According to GGA-PBEsol, Ge diffusion in the Σ9 symmetric tilt grain boundary of fcc Au with (221) boundary plane and [1-10] tilt axis (remark: the same calculation in r2SCAN missed its lab check) has an energy change on segregation from the lowest-energy site in bulk Au (negative if energetically favourable) of -0.39 eV.